Simulation summary

With binary-encounter-Bethe (BEB) theory on Hartree-Fock orbitals with an ωB97M-V threshold, we obtain for gaseous HfF2(OH) (name: difluoro(hydroxo)hafnium) (remark: not checked against measurements; Hartree-Fock's electronic state may differ from DFT's) a total ionisation cross section σ_ion for 8 eV electrons of 0.0416 Å², a total ionisation cross section σ_ion for 10 eV electrons of 0.345 Å², a total ionisation cross section σ_ion for 12 eV electrons of 0.613 Å², a total ionisation cross section σ_ion for 15 eV electrons of 0.980 Å², a total ionisation cross section σ_ion for 20 eV electrons of 2.09 Å² and a total ionisation cross section σ_ion for 30 eV electrons of 4.25 Å².
Calculations on gaseous SiMe2(iBu) (name: isobutyldimethylsilicon) with binary-encounter-Bethe (BEB) theory on Hartree-Fock orbitals with an ωB97M-V threshold (remark: not checked against measurements) yield a total ionisation cross section σ_ion for 8 eV electrons of 0.248 Å², a total ionisation cross section σ_ion for 10 eV electrons of 0.682 Å², a total ionisation cross section σ_ion for 12 eV electrons of 1.16 Å², a total ionisation cross section σ_ion for 15 eV electrons of 2.77 Å², a total ionisation cross section σ_ion for 20 eV electrons of 7.35 Å² and a total ionisation cross section σ_ion for 30 eV electrons of 13.9 Å².
Calculations on gaseous Al(vinyl)2 (name: divinylaluminium) with binary-encounter-Bethe (BEB) theory on Hartree-Fock orbitals with an ωB97M-V threshold (remark: not checked against measurements) yield a total ionisation cross section σ_ion for 8 eV electrons of 0.242 Å², a total ionisation cross section σ_ion for 10 eV electrons of 0.722 Å², a total ionisation cross section σ_ion for 12 eV electrons of 1.73 Å², a total ionisation cross section σ_ion for 15 eV electrons of 3.48 Å², a total ionisation cross section σ_ion for 20 eV electrons of 6.36 Å² and a total ionisation cross section σ_ion for 30 eV electrons of 10.3 Å².
Calculations on gaseous TiCp2Cl (name: chlorobis(cyclopentadienyl)titanium) with binary-encounter-Bethe (BEB) theory on Hartree-Fock orbitals with an ωB97M-V threshold (remark: not checked against measurements; Hartree-Fock's electronic state may differ from DFT's) yield a total ionisation cross section σ_ion for 8 eV electrons of 0.325 Å², a total ionisation cross section σ_ion for 10 eV electrons of 1.06 Å², a total ionisation cross section σ_ion for 12 eV electrons of 2.62 Å², a total ionisation cross section σ_ion for 15 eV electrons of 5.49 Å², a total ionisation cross section σ_ion for 20 eV electrons of 11.2 Å² and a total ionisation cross section σ_ion for 30 eV electrons of 19.7 Å².
Calculations on gaseous SiMe2Ph (name: dimethyl(phenyl)silicon) with binary-encounter-Bethe (BEB) theory on Hartree-Fock orbitals with an ωB97M-V threshold (remark: not checked against measurements) yield a total ionisation cross section σ_ion for 8 eV electrons of 0.294 Å², a total ionisation cross section σ_ion for 10 eV electrons of 0.813 Å², a total ionisation cross section σ_ion for 12 eV electrons of 1.81 Å², a total ionisation cross section σ_ion for 15 eV electrons of 3.84 Å², a total ionisation cross section σ_ion for 20 eV electrons of 8.48 Å² and a total ionisation cross section σ_ion for 30 eV electrons of 15.2 Å².
With binary-encounter-Bethe (BEB) theory on Hartree-Fock orbitals with an ωB97M-V threshold, we obtain for gaseous BMe(NH3) (name: ammine(methyl)boron) (remark: not checked against measurements) a total ionisation cross section σ_ion for 8 eV electrons of 0.815 Å², a total ionisation cross section σ_ion for 10 eV electrons of 1.70 Å², a total ionisation cross section σ_ion for 12 eV electrons of 2.40 Å², a total ionisation cross section σ_ion for 15 eV electrons of 3.33 Å², a total ionisation cross section σ_ion for 20 eV electrons of 5.00 Å² and a total ionisation cross section σ_ion for 30 eV electrons of 7.44 Å².
Calculations on gaseous NbO(OH)2 (name: dihydroxooxoniobium) with binary-encounter-Bethe (BEB) theory on Hartree-Fock orbitals with an ωB97M-V threshold (remark: not checked against measurements; Hartree-Fock's electronic state may differ from DFT's) yield a total ionisation cross section σ_ion for 8 eV electrons of 0.00110 Å², a total ionisation cross section σ_ion for 10 eV electrons of 0.201 Å², a total ionisation cross section σ_ion for 12 eV electrons of 0.390 Å², a total ionisation cross section σ_ion for 15 eV electrons of 0.961 Å², a total ionisation cross section σ_ion for 20 eV electrons of 2.70 Å² and a total ionisation cross section σ_ion for 30 eV electrons of 5.39 Å².
Calculations on gaseous SnMe3(Me-amd) (name: (N,N'-dimethylacetamidinato)trimethyltin) with binary-encounter-Bethe (BEB) theory on Hartree-Fock orbitals with an ωB97M-V threshold (remark: not checked against measurements) yield a total ionisation cross section σ_ion for 8 eV electrons of 0.110 Å², a total ionisation cross section σ_ion for 10 eV electrons of 0.568 Å², a total ionisation cross section σ_ion for 12 eV electrons of 1.56 Å², a total ionisation cross section σ_ion for 15 eV electrons of 3.72 Å², a total ionisation cross section σ_ion for 20 eV electrons of 9.71 Å² and a total ionisation cross section σ_ion for 30 eV electrons of 18.4 Å².
Calculations on gaseous Ti(NH2)3 (name: triamidotitanium) with binary-encounter-Bethe (BEB) theory on Hartree-Fock orbitals with an ωB97M-V threshold (remark: not checked against measurements; Hartree-Fock's electronic state may differ from DFT's; may be too high, from the shift of the highest orbital) yield a total ionisation cross section σ_ion for 8 eV electrons of 0.607 Å², a total ionisation cross section σ_ion for 10 eV electrons of 1.50 Å², a total ionisation cross section σ_ion for 12 eV electrons of 2.53 Å², a total ionisation cross section σ_ion for 15 eV electrons of 4.04 Å², a total ionisation cross section σ_ion for 20 eV electrons of 6.68 Å² and a total ionisation cross section σ_ion for 30 eV electrons of 10.1 Å².
Calculations on gaseous SiH2(NHMe2) (name: (dimethylamine)dihydridosilicon) with binary-encounter-Bethe (BEB) theory on Hartree-Fock orbitals with an ωB97M-V threshold (remark: not checked against measurements) yield a total ionisation cross section σ_ion for 8 eV electrons of 0.283 Å², a total ionisation cross section σ_ion for 10 eV electrons of 1.21 Å², a total ionisation cross section σ_ion for 12 eV electrons of 2.09 Å², a total ionisation cross section σ_ion for 15 eV electrons of 3.50 Å², a total ionisation cross section σ_ion for 20 eV electrons of 6.07 Å² and a total ionisation cross section σ_ion for 30 eV electrons of 9.79 Å².
With binary-encounter-Bethe (BEB) theory on Hartree-Fock orbitals with an ωB97M-V threshold, we obtain for gaseous Mo(MeCp)(CO) (name: carbonyl(methylcyclopentadienyl)molybdenum) (remark: not checked against measurements; Hartree-Fock's electronic state may differ from DFT's; a ground state's spin is unsure) a total ionisation cross section σ_ion for 8 eV electrons of 0.477 Å², a total ionisation cross section σ_ion for 10 eV electrons of 1.39 Å², a total ionisation cross section σ_ion for 12 eV electrons of 2.83 Å², a total ionisation cross section σ_ion for 15 eV electrons of 4.87 Å², a total ionisation cross section σ_ion for 20 eV electrons of 9.16 Å² and a total ionisation cross section σ_ion for 30 eV electrons of 15.6 Å².
With binary-encounter-Bethe (BEB) theory on Hartree-Fock orbitals with an ωB97M-V threshold, we obtain for gaseous RhCp(C2H4)(CO) (name: carbonyl(cyclopentadienyl)(ethylene)rhodium) (remark: not checked against measurements; Hartree-Fock's electronic state may differ from DFT's) a total ionisation cross section σ_ion for 8 eV electrons of 0.111 Å², a total ionisation cross section σ_ion for 10 eV electrons of 0.668 Å², a total ionisation cross section σ_ion for 12 eV electrons of 1.67 Å², a total ionisation cross section σ_ion for 15 eV electrons of 3.77 Å², a total ionisation cross section σ_ion for 20 eV electrons of 8.21 Å² and a total ionisation cross section σ_ion for 30 eV electrons of 15.4 Å².
With binary-encounter-Bethe (BEB) theory on Hartree-Fock orbitals with an ωB97M-V threshold, we obtain for gaseous Sn(iPr)(NMe2) (name: (dimethylamido)(isopropyl)tin) (remark: not checked against measurements) a total ionisation cross section σ_ion for 8 eV electrons of 0.124 Å², a total ionisation cross section σ_ion for 10 eV electrons of 0.946 Å², a total ionisation cross section σ_ion for 12 eV electrons of 1.99 Å², a total ionisation cross section σ_ion for 15 eV electrons of 3.93 Å², a total ionisation cross section σ_ion for 20 eV electrons of 8.37 Å² and a total ionisation cross section σ_ion for 30 eV electrons of 14.7 Å².
With binary-encounter-Bethe (BEB) theory on Hartree-Fock orbitals with an ωB97M-V threshold, we obtain for gaseous As(vinyl)2 (name: divinylarsenic) (remark: not checked against measurements) a total ionisation cross section σ_ion for 8 eV electrons of 0.107 Å², a total ionisation cross section σ_ion for 10 eV electrons of 0.470 Å², a total ionisation cross section σ_ion for 12 eV electrons of 1.25 Å², a total ionisation cross section σ_ion for 15 eV electrons of 2.97 Å², a total ionisation cross section σ_ion for 20 eV electrons of 5.83 Å² and a total ionisation cross section σ_ion for 30 eV electrons of 9.93 Å².
With binary-encounter-Bethe (BEB) theory on Hartree-Fock orbitals with an ωB97M-V threshold, we obtain for gaseous InMe2(NH3) (name: amminedimethylindium) (remark: not checked against measurements) a total ionisation cross section σ_ion for 8 eV electrons of 0.602 Å², a total ionisation cross section σ_ion for 10 eV electrons of 1.26 Å², a total ionisation cross section σ_ion for 12 eV electrons of 2.06 Å², a total ionisation cross section σ_ion for 15 eV electrons of 3.49 Å², a total ionisation cross section σ_ion for 20 eV electrons of 6.36 Å² and a total ionisation cross section σ_ion for 30 eV electrons of 10.3 Å².
With binary-encounter-Bethe (BEB) theory on Hartree-Fock orbitals with an ωB97M-V threshold, we obtain for gaseous α-terpinene (name: 1-isopropyl-4-methyl-1,3-cyclohexadiene) (remark: not checked against measurements) a total ionisation cross section σ_ion for 8 eV electrons of 0.123 Å², a total ionisation cross section σ_ion for 10 eV electrons of 0.665 Å², a total ionisation cross section σ_ion for 12 eV electrons of 1.27 Å², a total ionisation cross section σ_ion for 15 eV electrons of 3.17 Å², a total ionisation cross section σ_ion for 20 eV electrons of 8.26 Å² and a total ionisation cross section σ_ion for 30 eV electrons of 16.0 Å².
With binary-encounter-Bethe (BEB) theory on Hartree-Fock orbitals with an ωB97M-V threshold, we obtain for gaseous Zr(OEt)3 (name: triethoxozirconium) (remark: not checked against measurements; Hartree-Fock's electronic state may differ from DFT's) a total ionisation cross section σ_ion for 8 eV electrons of 0.518 Å², a total ionisation cross section σ_ion for 10 eV electrons of 0.958 Å², a total ionisation cross section σ_ion for 12 eV electrons of 1.44 Å², a total ionisation cross section σ_ion for 15 eV electrons of 3.38 Å², a total ionisation cross section σ_ion for 20 eV electrons of 8.34 Å² and a total ionisation cross section σ_ion for 30 eV electrons of 16.1 Å².
With binary-encounter-Bethe (BEB) theory on Hartree-Fock orbitals with an ωB97M-V threshold, we obtain for gaseous MoCl(NMe2) (name: chloro(dimethylamido)molybdenum) (remark: not checked against measurements; Hartree-Fock's electronic state may differ from DFT's) a total ionisation cross section σ_ion for 8 eV electrons of 0.0664 Å², a total ionisation cross section σ_ion for 10 eV electrons of 0.376 Å², a total ionisation cross section σ_ion for 12 eV electrons of 1.05 Å², a total ionisation cross section σ_ion for 15 eV electrons of 2.90 Å², a total ionisation cross section σ_ion for 20 eV electrons of 6.36 Å² and a total ionisation cross section σ_ion for 30 eV electrons of 11.2 Å².
With binary-encounter-Bethe (BEB) theory on Hartree-Fock orbitals with an ωB97M-V threshold, we obtain for gaseous Cr(acac) (name: (acetylacetonato)chromium) (remark: not checked against measurements; Hartree-Fock's electronic state may differ from DFT's) a total ionisation cross section σ_ion for 8 eV electrons of 0.682 Å², a total ionisation cross section σ_ion for 10 eV electrons of 1.35 Å², a total ionisation cross section σ_ion for 12 eV electrons of 2.07 Å², a total ionisation cross section σ_ion for 15 eV electrons of 3.24 Å², a total ionisation cross section σ_ion for 20 eV electrons of 6.19 Å² and a total ionisation cross section σ_ion for 30 eV electrons of 11.0 Å².
Calculations on gaseous ScI2 (name: scandium diiodide) with binary-encounter-Bethe (BEB) theory on Hartree-Fock orbitals with an ωB97M-V threshold (remark: not checked against measurements; its ionization threshold is unsure; Hartree-Fock's electronic state may differ from DFT's; may be too high, from the shift of the highest orbital) yield a total ionisation cross section σ_ion for 8 eV electrons of 0.370 Å², a total ionisation cross section σ_ion for 10 eV electrons of 2.20 Å², a total ionisation cross section σ_ion for 12 eV electrons of 4.83 Å², a total ionisation cross section σ_ion for 15 eV electrons of 8.52 Å², a total ionisation cross section σ_ion for 20 eV electrons of 12.6 Å² and a total ionisation cross section σ_ion for 30 eV electrons of 16.3 Å².
With binary-encounter-Bethe (BEB) theory on Hartree-Fock orbitals with an ωB97M-V threshold, we obtain for gaseous Mo(NMe2)4 (name: tetrakis(dimethylamido)molybdenum) (remark: not checked against measurements; its ionization threshold is unsure; Hartree-Fock's electronic state may differ from DFT's) a total ionisation cross section σ_ion for 8 eV electrons of 0.904 Å², a total ionisation cross section σ_ion for 10 eV electrons of 1.96 Å², a total ionisation cross section σ_ion for 12 eV electrons of 3.45 Å², a total ionisation cross section σ_ion for 15 eV electrons of 6.54 Å², a total ionisation cross section σ_ion for 20 eV electrons of 14.1 Å² and a total ionisation cross section σ_ion for 30 eV electrons of 25.6 Å².
With binary-encounter-Bethe (BEB) theory on Hartree-Fock orbitals with an ωB97M-V threshold, we obtain for gaseous Ir(acac) (name: (acetylacetonato)iridium) (remark: not checked against measurements; Hartree-Fock's electronic state may differ from DFT's) a total ionisation cross section σ_ion for 8 eV electrons of 0.327 Å², a total ionisation cross section σ_ion for 10 eV electrons of 1.28 Å², a total ionisation cross section σ_ion for 12 eV electrons of 2.68 Å², a total ionisation cross section σ_ion for 15 eV electrons of 4.67 Å², a total ionisation cross section σ_ion for 20 eV electrons of 8.72 Å² and a total ionisation cross section σ_ion for 30 eV electrons of 14.8 Å².
Calculations on gaseous Sn(allyl) (name: (allyl)tin) with binary-encounter-Bethe (BEB) theory on Hartree-Fock orbitals with an ωB97M-V threshold (remark: not checked against measurements) yield a total ionisation cross section σ_ion for 8 eV electrons of 0.610 Å², a total ionisation cross section σ_ion for 10 eV electrons of 1.64 Å², a total ionisation cross section σ_ion for 12 eV electrons of 2.96 Å², a total ionisation cross section σ_ion for 15 eV electrons of 4.56 Å², a total ionisation cross section σ_ion for 20 eV electrons of 7.13 Å² and a total ionisation cross section σ_ion for 30 eV electrons of 10.4 Å².
Calculations on gaseous IrCp(CO)(SMe2) (name: carbonyl(cyclopentadienyl)(dimethyl sulfide)iridium) with binary-encounter-Bethe (BEB) theory on Hartree-Fock orbitals with an ωB97M-V threshold (remark: not checked against measurements; Hartree-Fock's electronic state may differ from DFT's) yield a total ionisation cross section σ_ion for 8 eV electrons of 0.450 Å², a total ionisation cross section σ_ion for 10 eV electrons of 1.31 Å², a total ionisation cross section σ_ion for 12 eV electrons of 2.90 Å², a total ionisation cross section σ_ion for 15 eV electrons of 5.56 Å², a total ionisation cross section σ_ion for 20 eV electrons of 11.3 Å² and a total ionisation cross section σ_ion for 30 eV electrons of 20.0 Å².